First-principles data

| Compound | Symmetry | System | Functional | Remark | Result | measured |
|---|---|---|---|---|---|---|
| L12 Ni3Fe | Pm-3m | +2% biaxial strain in the (001) plane | DFT (PBEsol) | doubtful | mean Fermi velocity 2.844 10⁵ m/s | - |
| Mg3HgO4 | #8 | - | r2SCAN meta-GGA | doubtful | hole mass (harmonic mean over directions) 2.568 m_e | - |
| Sc2InGaO6 | R3 | +1% biaxial strain in the (0001) plane | r²SCAN+rVV10 | doubtful | hole mass (harmonic mean over directions) 2.331 m_e | - |
| CsPbBrCl2 perovskite | #123 | - | GLLB-SC | - | electron effective mass 0.26 m_e | - |
| CoAl | #166 | - | DFT-LDA | - | volume 12 Å³/atom | - |
| Mo4Se5Te3 | #6 | - | PBE+D3(BJ) | - | bulk modulus 51 GPa | - |
| MnFe5 | #10 | +0.5% (010) biaxial strain | DFT (PBEsol) | - | lattice constant a 2.413 Å; lattice constant b 3.929 Å; lattice constant c 6.865 Å; density 8.527 g/cm³; mean distance to the nearest neighbour 2.408 Å; shortest distance from Mn to its first shell of neighbours 2.409 Å | - |
| cubic Na2S | - | +1% (001) biaxial strain | DFT (PBE) | - | density 1.811 g/cm³; mean distance to the nearest neighbour 2.854 Å; shortest distance from Na to its first shell of neighbours 2.854 Å; longest distance from Na to its first shell of neighbours 2.854 Å; strain normal to the (001) plane -0.571 % | unstrained Na2S (cubic, Fm-3m): density 1.856 g/cm³ (287 K) |
| ZnPb3 | #194 | - | revPBE | - | formation energy 0.1 eV/atom | - |
| Ir4CoAl3 | #156 | - | PET-OMat-S (machine-learned potential) | without LO-TO splitting | highest zone-center phonon 381 cm-1 | - |
| Pb4Nb2O9 | #164 | pressurized to 2 GPa | SevenNet-0 (machine-learned potential) | - | volume 16 Å³/atom | - |
| Cs2HfBr3I3 | #160 | - | HSE06@PBE | - | calculated smallest direct gap 3.598 eV | - |